Simulation summary

Calculations on sodium silanide (NaSiH3) (space group R3m) with r2SCAN meta-GGA yield a formation enthalpy of -0.05 eV per atom.